Simulation summary

Compound; System; Method; Remark; Result
zinc-blende aluminum phosphide; phosphorus vacancies, q = +1, no scattering by free electrons or holes; r²SCAN + T-matrix and Boltzmann transport; "this method missed its lab check on dopants that give free carriers; the defect's scattering is probably a little low; a lower structure may have been missed; this charge state may not be the stable one; rough, as an atom is too loosely held to be harmonic"; "defect density required to reduce the lattice thermal conductivity by 10% at room temperature 1.8e+18 cm⁻³; defect density required to reduce the lattice thermal conductivity by 50% at room temperature 3.7e+19 cm⁻³"
electron-attachment-induced cleavage of vapor-phase NH₂Cl into neutral NH₂ and the atomic chlorine anion; -; r²SCAN-D4//ωB97X-D3(BJ); not checked against measurements; reaction threshold energy from thermochemistry at 0 K -1.12 eV